Simulation summary

compound & symmetry & method & result \\
\hline
Y4CNS2 & P-3m1 & r²SCAN & intraband plasma frequency 3.09 eV; r.m.s. Fermi speed 5.16 ×10⁵ m/s; ρλ 27.6 ×10⁻¹⁶ Ω m²; minimum plasma energy ħω_p 1.08 eV; largest principal plasma frequency 3.71 eV; product of resistivity and electron mean free path along the most favourable axis 19.7 ×10⁻¹⁶ Ω m² \\
HfW2Fe9 & R-3m, #166 & r²SCAN & worst-axis ρ0λ 20.1 ×10⁻¹⁶ Ω m²; spin polarisation of the current 17 % \\